formula & symmetry & theory & remark & transverse wave speed c_T in a polycrystalline solid [km s⁻¹] & Debye temperature from elastic constants [K] \\
\hline
Sc4Pb5Ge3 & Cm, no. 8 & PET-MAD-S 1.6 (machine-learned potential) & - & 1.773 & 206.9 \\
InAl4As4Sb & R3m, no. 160 & DFT-PBEsol & - & 2.815 & 318.9 \\
NaBH3 & P-1 & DFT-PBEsol & - & 2.746 & 434.8 \\
Zr8AlIn3 & Imm2, no. 44 & MACE-MPA-0 (machine-learned potential) & - & 2.647 & 314.4 \\
Sc2MnGe2 & P4/mbm, no. 127 & DFT-PBEsol & not the ground state & 3.641 & 464.9 \\
Sr4PdAu3Zn4 & Pm, no. 6 & PET-OMat-S (machine-learned potential) & - & 1.519 & 175.8 \\
Cu2InSb & Pmc2_1, no. 26 & DFT-PBEsol & - & 1.841 & 236.1 \\
TaNb2Mo9 & Immm, no. 71 & DFT-r2SCAN & - & 3.220 & 424.4 \\
Y8Ir6CuAu & I4/mmm, no. 139 & PET-OMat-S (machine-learned potential) & - & 1.832 & 223.4 \\
CoPdZrSi2 & F222, no. 22 & DFT-PBEsol & - & 3.505 & 479.8 \\
Sr4CuAg3Zn2 & Cm & MACE-MPA-0 (machine-learned potential) & - & 1.552 & 170.3 \\
AlB2P2As & I-4m2 & DFT-PBEsol & - & 5.066 & 676.8 \\
Sc4IrCuAuIn & P2/m, no. 10 & SevenNet-l3i5 (machine-learned potential) & - & 1.570 & 196.4 \\
Ba2Ag2Cu2SeS3 & Cm, no. 8 & DFT-PBEsol & - & 1.891 & 227.1 \\
NbV7W6 & Pm, no. 6 & PET-MAD-S 1.6 (machine-learned potential) & - & 2.259 & 307.6 \\
Ni2CuSn & Pmmm, no. 47 & DFT-PBEsol & - & 2.510 & 358.4 \\
Nb4Co3IrPb4 & P-43m & SevenNet-0 (machine-learned potential) & - & 1.375 & 173.5 \\
Mg4As7P & P1, no. 1 & DFT-r2SCAN & - & 2.433 & 272.5 \\
TaNb3Cr3 & P6mm, no. 183 & PET-OMat-S (machine-learned potential) & - & 2.874 & 384.1 \\
Cs4CuAgNb2S8 & F222, no. 22 & PET-OMat-S (machine-learned potential) & - & 1.434 & 148.0 \\
La4Cs4SeS3Te4 & R3m, no. 160 & DFT-PBEsol & - & 1.856 & 185.1 \\
B8P2As2Bi3Sb & Pm, no. 6 & PET-OMAD-S (machine-learned potential) & - & 3.153 & 414.3 \\
Mg2Pd5Ag2Au3 & C2/m, no. 12 & SevenNet-l3i5 (machine-learned potential) & - & 1.760 & 230.9 \\
Ca6HfSe6S2 & I4/mmm, no. 139 & PET-OMAD-S (machine-learned potential) & - & 2.823 & 315.2 \\